Simulation summary

formula; case; functional; remark; result
Si(110) with all other surface sites terminated by H; "reaction GeCl3* + H* → GeCl2* + HCl(g) (elimination from an adsorbed fragment; the group's Cl leaves with the other site's H) at two bonded surface atoms (Si-GeCl3 and Si-H), 1.25 nm² supercell"; r2SCAN+rVV10; "not checked against measurements; the saddle may be that of another motion"; "activation energy Ea 2.48 eV; reverse barrier height measured from the adsorbed product state 0.45 eV"
α-cristobalite SiO₂(101) at 4.9 NH₂/nm²; etch step (*O)3Si(NH2) + HF(g) → (*O)3SiF + NH3(g) (HF replacing NH2), 1.63 nm² surface cell; HSE06-D3(BJ)//r2SCAN+rVV10 with a CCSD(T) cluster correction; "r2SCAN+rVV10 missed its lab check on barriers; the surface is metastable, as it has a lower form"; "activation energy from the adsorbed state 1.07 eV; barrier height relative to the separated reactants 0.49 eV; activation energy of the reverse reaction starting from the adsorbed products 1.54 eV"
otherwise adsorbate-free GaAs(110) surface; "reaction AsH3(g) + Cl* → AsH2* + HCl(g) (exchange with a surface group; the molecule's H atom bonds to the surface group's Cl atom, and the rest of the molecule stays on the surface) at a surface Ga atom, neighbouring As atom carrying H, lateral cell area 1.35 nm²"; rev-vdW-DF2//r2SCAN+rVV10; "not checked against measurements; the barrier may be largely the molecule's release from another site"; "activation energy from the adsorbed state 1.18 eV; transition state energy with respect to the isolated reactants 0.51 eV; reverse reaction barrier relative to the adsorbed product state 0.03 eV; overall reaction barrier, maximum energy rise from any state to a subsequent state, including product desorption 1.47 eV"
(111) surface of germanium with every outermost atom terminated by a single hydrogen atom; etch step (*Ge)GeHCl2 + HCl(g) → *GeH + GeHCl3(g) (HCl breaking the last Ge-Ge back bond), 1.25 nm² surface cell; r2SCAN+rVV10; "this method missed its lab check on barriers; a lower path may exist"; "activation energy from the adsorbed state 1.88 eV; barrier height relative to the separated reactants 1.64 eV; activation energy of the reverse reaction starting from the adsorbed products 1.79 eV"
β-Si3N4(0001) with 6.0 Cl and 6.0 NH per nm²; "etch step (*N)SiCl3 + HCl(g) → *NH + SiCl4(g) (HCl breaking the last Si-N back bond; once the site has reacted with 2 HCl), 1.50 nm² cell"; HSE06-D3(BJ)//r2SCAN+rVV10 with a CCSD(T) cluster correction; "r2SCAN+rVV10 missed its lab check on barriers; includes the strain of a crowded layer"; "activation energy from the adsorbed state 1.52 eV; barrier height relative to the separated reactants 1.35 eV; activation energy of the reverse reaction starting from the adsorbed products 2.73 eV; effective barrier (largest energy rise from an earlier to a later state along the pathway, including desorption) 1.52 eV"
amorphous Si2N2O with 1.7 NH2, 3.4 OH and 3.4 NH per nm²; etch step (*NH)2(*O)Si(OH) + HF(g) + HF(g) → (*NH)2(*O)SiF + HF(g) + H2O(g) (HF replacing OH, with a second HF as the proton's relay), at the Si that starts bonded to O at 1.62, O at 1.66, N at 1.70 and N at 1.73 Å, whose 1.62 Å bond breaks, 1.18 nm² cell; HSE06-D3(BJ)//r2SCAN+rVV10; "r2SCAN+rVV10 missed its lab check on barriers; a higher saddle may lie on the way; its edge-sharing tetrahedra may be unusually reactive; one patch of a glass that a learned potential made; one site of one small amorphous model; the saddle covers only a later part of the step; the surface is metastable, as it has a lower form"; "activation energy from the adsorbed state 1.58 eV; barrier height relative to the separated reactants -0.01 eV"
bare α-Al2O3(1-102); "etch step *OH + *OH → *O + H2O(g) (H2O forming from OH and a neighbouring OH; once the site has reacted with 2 HBr), 1.22 nm² cell"; rev-vdW-DF2//r2SCAN+rVV10; "not checked against measurements; the initial surface may have a lower form"; "reaction barrier height 1.41 eV; activation energy of the reverse reaction starting from the adsorbed products 0.08 eV"
Si₀.₅Ge₀.₅(100) 2×1 with a single Cl bonded to each dimer atom; "etch step (*Si)SiCl3 + Cl(g) → *Si• + SiCl4(g) (Cl• breaking the last Si-Si back bond; once the site has reacted with 2 Cl2), initial bond lengths of one Si at the site: Si–Cl 2.05, 2.06 and 2.06 Å, Si–Si 2.46 Å, 1.22 nm² surface cell"; HSE06-D3(BJ)//r2SCAN+rVV10 with a CCSD(T) cluster correction; "this method missed its lab check on barriers; includes the strain of a crowded layer; one random arrangement of the alloy; semilocal DFT tends to lower or remove radicals' barriers"; activation energy from the adsorbed state 0.72 eV